DFT results

Crystal & Case & Method & Remark & Result \\
\hline
freestanding (111) membrane of 2 cation layers taken from the rhombohedral R3 polymorph of HfO$_2$ & surfaces labeled by the direction of P in the as-cut film, nothing adsorbed, axes of the 5.1 × 5.1 × 5.1 Å cell & r2SCAN+rVV10 & not checked against measurements; the film left that phase as it relaxed, and what it became depends on the search; the k-mesh can miss a band edge & IP of the P+ surface 7.25 eV; VBM depth below the vacuum level of the negative polar face 7.25 eV; EA (positive polar face) 2.21 eV; electron affinity of the negative polar surface 2.21 eV; computed bandgap energy (counting any surface states) 5.05 eV \\
slab model of the orthorhombic Pbcn ZrO$_2$ (111) surface (free-standing, 5 cation layers) & indices for (a, b, c) = (5.0, 5.6, 5.2) Å, 4 H$_2$O(ads) per 48 Å² on each side & r2SCAN+rVV10 & the same calculation in HSE06 missed its lab check; the Pbcn crystal isn't quite a minimum; some molecules are loosely bound and turn easily; sensitive to the arrangement of H; the k-mesh can miss a band edge & mean bulk-based ionization potential (IP) of the top and bottom surfaces 7.19 eV \\